DFT results

| Formula | Space group | System | Functional | Carbon-13 contact hyperfine coupling [MHz] | ¹³C anisotropic hyperfine parameter b (A∥ = a + 2b) [MHz] | net unpaired spin inside the atomic Voronoi polyhedron [electrons] |
|---|---|---|---|---|---|---|
| 3C-SiC | F-43m | Si_C, 3C polytype, charge +1, spin 1/2, about Cs symmetry, nucleus: C with 4 Si at 1.88 to 1.90 Å, 3.1 Å from the atom with the most spin, mean of 2 alike | PBEsol on HSE06 geometries | 4.27 | 4.81 | 0.045 |
| cubic diamond (C) | - | Sc_C, charge 0, spin 1/2, about Cs symmetry, nucleus: C with 4 C at 1.51 to 1.55 Å, 2.2 Å from the atom with the most spin, mean of 2 alike | DD-PBE0 on HSE06 geometries | 11.6 | 2.20 | 0.015 |